Calculated properties

Li₂MgHgN₂ [R3m] / BEEF-vdW / bulk modulus: 82 GPa